DFT results

rev-vdW-DF2 run on Pb1 S1 Se1 Sn1 (Pm, no. 6), -2.25% uniaxial deformation along [010], cell otherwise fixed finished: average nearest-neighbour interatomic distance = 2.730 angstrom, minimum first-shell distance around Sn = 2.586 angstrom, longest Sn bond length in the first coordination shell = 2.793 angstrom